Calculated properties

Task: estimate the HSE06 hybrid DFT result for oxygen vacancy in Pt(111)/a-ZrO₂/Pt(111) stack (within the amorphous ZrO₂ layer, d = 5.9 Å from the electrode's outermost plane, interface 1, 3 Zr neighbours, 9.9×10¹³ cm^-2) (remark: one site in one model; the defect moves or rebonds away from this site; includes another atom's leaving its site; only metastable here; run without spin).
Answer: defect charge q for the Fermi level at that of the electrode 2 e, Bader charge transfer from defect to electrode, in electrons gained by the electrode 0.84 and shortest Zr···Zr distance across the vacancy site 3.57 Å